- NaBaVF6 [P312], +1% biaxial strain in the (0001) plane: HSE06 atomic volume 16.7 Å³/atom
- orthorhombic NaAgIn2Se4 (sodium silver indium selenide) [Fmm2]: PBEsol atomic volume 28.6 Å³/atom
- VSnNbS6 [Cm]: r2SCAN+D3(BJ) average DOS within approximately ±0.2 eV of the Fermi level 0.176 states/eV per atom, spin polarisation in the vicinity of the Fermi level 88.92 %, maximum site-projected spin moment 1.592 μ_B
- orthorhombic SrCuO2: WC average DOS within approximately ±0.2 eV of the Fermi level 0.170 states/eV per atom